Within HSE06, PrPS [Pnma, #62] (remark: 4f levels left out) is found to have a calculated least direct gap of 1.24 eV. NaZnRhF6 [P-31c, #163] was studied in HSE06, where its calculated least direct gap equals 4.71 eV and its calculated band gap with spin-orbit coupling equals 4.63 eV. Na2Rh2GeSe6 [C2/m, #12] was studied in HSE06, where its calculated least direct gap equals 1.98 eV and its calculated band gap with spin-orbit coupling equals 1.81 eV. Within HSE06, Sr11Ru4O24 [I4_1/a, #88] is found to have a calculated least direct gap of 1.28 eV. Within r2SCAN+U, Ac3Al2TiO9 [C2/m, #12] is found to have a calculated least direct gap of 1.52 eV and a calculated band gap with spin-orbit coupling of 1.46 eV. Within HSE06, Cu2IrCl8 [P-1] is found to have a calculated least direct gap of 0.85 eV. CsLuFeO3 [Cmcm] was studied in HSE06, where its calculated least direct gap equals 2.51 eV. Within GW (G₀W₀@r2SCAN), In3AlSb4 [P-43m, #215] is found to have a calculated least direct gap of 0.81 eV, a quasiparticle weight at valence top of 0.76, a quasiparticle weight at conduction bottom of 0.78, a calculated band gap with spin-orbit coupling of 0.59 eV and a calculated least direct gap with spin-orbit coupling of 0.59 eV. Ra2PuTiO6 [Fm-3m, #225] was studied in r2SCAN, where its calculated least direct gap equals 1.18 eV and its calculated band gap with spin-orbit coupling equals 1.06 eV. Ca2HoUO6 [R3, #146] was studied in HSE06 (remark: 4f levels left out), where its calculated least direct gap equals 4.06 eV. Within HSE06, BaGe6N8 [Imm2, #44] is found to have a calculated least direct gap of 4.56 eV and a calculated band gap with spin-orbit coupling of 4.19 eV. ReO3-type WO3 was studied in GW (G₀W₀@r2SCAN), where its calculated least direct gap equals 2.66 eV, its quasiparticle weight at valence top equals 0.70, its quasiparticle weight at conduction bottom equals 0.78, its calculated band gap with spin-orbit coupling equals 1.33 eV and its calculated least direct gap with spin-orbit coupling equals 2.40 eV. When WO3 (P21/c) is measured, the smallest direct gap is 3.5 eV (direct optical gap, photoelectrochemical) and the band gap is 2.6 eV (n-type). C11H11N5O4 [P-1] was studied in HSE06, where its calculated least direct gap equals 3.48 eV and its calculated band gap with spin-orbit coupling equals 3.48 eV. Zr2Ir2BiSb [Pm, #6] was studied in HSE06, where its calculated least direct gap equals 1.58 eV, its calculated band gap with spin-orbit coupling equals 1.43 eV and its calculated least direct gap with spin-orbit coupling equals 1.43 eV. C15H9ClN4O [P-1, #2] was studied in HSE06, where its calculated least direct gap equals 2.71 eV and its calculated band gap with spin-orbit coupling equals 2.67 eV. Within HSE06, K3Ho3ZrSe8 [R-3m, #166] (remark: 4f levels left out) is found to have a calculated least direct gap of 2.16 eV.